Calculated properties

Compound; System; Method; Remark; Result
solid CdCl2; layered structure, space group R-3m, 1 formula unit per primitive cell; rev-vdW-DF2; "this method missed its lab check on differences between like compounds; melting and decomposition are ignored; this functional's sublimation energies depend on the pseudopotentials"; "decimal logarithm of the saturated vapour pressure in Pa at 25 °C -13.9; decimal logarithm of the saturated vapour pressure in Pa at 400 °C 1.3; decimal logarithm of the saturated vapour pressure in Pa at 450 °C 2.2; decimal logarithm of the saturated vapour pressure in Pa at 500 °C 2.9; T_sub(P_vap = 1 Torr) 720 K"
solid Ni(C7H14NS2)2 (C7H14NS2 has SMILES CCCN(CCC)C(=S)[S-]); molecular crystal, space group P-1, 2 formula units per primitive cell, an ordered model of a disordered crystal; r2SCAN+rVV10//rev-vdW-DF2; "the same calculation in rev-vdW-DF2 missed its lab check on differences between like compounds; melting and decomposition are ignored; a very soft mode may overstate the entropy and pressure"; "decimal logarithm of the saturated vapour pressure in Pa at 25 °C -11.9; decimal logarithm of the saturated vapour pressure in Pa at 200 °C -0.1; decimal logarithm of the saturated vapour pressure in Pa at 250 °C 1.8; decimal logarithm of the saturated vapour pressure in Pa at 300 °C 3.4; T_sub(P_vap = 1 Torr) 533 K"
solid Ni(C6H9O2)2 (C6H9O2 has SMILES CC(=O)C(C)=C(C)[O-]); molecular crystal, space group P-1, 1 formula unit per primitive cell; rev-vdW-DF2; "this method missed its lab check on differences between like compounds; melting and decomposition are ignored; this method overstates metal-organics' vapor pressures, on average over tenfold; a free molecule has an imaginary mode; this functional's sublimation energies depend on the pseudopotentials"; "decimal logarithm of the saturated vapour pressure in Pa at 25 °C -5.5; decimal logarithm of the saturated vapour pressure in Pa at 125 °C 0.2; decimal logarithm of the saturated vapour pressure in Pa at 175 °C 2.1; decimal logarithm of the saturated vapour pressure in Pa at 225 °C 3.6; T_sub(P_vap = 1 Torr) 449 K"
solid Al(C17H32N3)(Me)2 (C17H32N3 has SMILES CCN(CC)C(=NC1CCCCC1)[N-]C1CCCCC1); molecular crystal, space group C2/c, 2 formula units per primitive cell; rev-vdW-DF2; "this method missed its lab check on differences between like compounds; melting and decomposition are ignored; this method overstates metal-organics' vapor pressures, on average over tenfold; this functional's sublimation energies depend on the pseudopotentials"; "decimal logarithm of the saturated vapour pressure in Pa at 25 °C -6.6; decimal logarithm of the saturated vapour pressure in Pa at 150 °C 0.6; decimal logarithm of the saturated vapour pressure in Pa at 200 °C 2.3; decimal logarithm of the saturated vapour pressure in Pa at 250 °C 3.8; T_sub(P_vap = 1 Torr) 467 K"
SiI₄(s); molecular crystal, space group Pa-3, 8 formula units per primitive cell; r2SCAN-D4//rev-vdW-DF2; "the same calculation in rev-vdW-DF2 missed its lab check on differences between like compounds; melting and decomposition are ignored"; "decimal logarithm of the saturated vapour pressure in Pa at 25 °C 3.1; decimal logarithm of the saturated vapour pressure in Pa at 50 °C 3.9; decimal logarithm of the saturated vapour pressure in Pa at 100 °C 5.2; decimal logarithm of the saturated vapour pressure in Pa at 150 °C 6.2; T_sub(P_vap = 1 Torr) 273 K"
Mo₂O₂Cl₈(s); molecular crystal, space group P-1, 1 formula unit per primitive cell; r2SCAN+rVV10//rev-vdW-DF2; "the same calculation in rev-vdW-DF2 missed its lab check on differences between like compounds; melting and decomposition are ignored"; "decimal logarithm of the saturated vapour pressure in Pa at -25 °C -0.9; decimal logarithm of the saturated vapour pressure in Pa at 25 °C 1.7; decimal logarithm of the saturated vapour pressure in Pa at 75 °C 3.6; T_sub(P_vap = 1 Torr) 308 K"
solid Si5H8Cl4 (SMILES Cl[SiH2][Si]([SiH2]Cl)([SiH2]Cl)[SiH2]Cl); molecular crystal, space group I-4, 1 formula unit per primitive cell; r2SCAN+rVV10//rev-vdW-DF2; "the same calculation in rev-vdW-DF2 missed its lab check on differences between like compounds; melting and decomposition are ignored; a very soft mode may overstate the entropy and pressure"; "decimal logarithm of the saturated vapour pressure in Pa at 25 °C 0.9; decimal logarithm of the saturated vapour pressure in Pa at 75 °C 3.7; decimal logarithm of the saturated vapour pressure in Pa at 125 °C 5.7; T_sub(P_vap = 1 Torr) 318 K"
solid Si4O4Cl8 (SMILES Cl[Si]1(Cl)O[Si](Cl)(Cl)O[Si](Cl)(Cl)O[Si](Cl)(Cl)O1); molecular crystal, space group P-1, 1 formula unit per primitive cell; rev-vdW-DF2; "this method missed its lab check on differences between like compounds; melting and decomposition are ignored; a very soft mode may overstate the entropy and pressure; this functional's sublimation energies depend on the pseudopotentials"; "decimal logarithm of the saturated vapour pressure in Pa at 25 °C -0.5; decimal logarithm of the saturated vapour pressure in Pa at 75 °C 2.2; decimal logarithm of the saturated vapour pressure in Pa at 125 °C 4.1; T_sub(P_vap = 1 Torr) 347 K"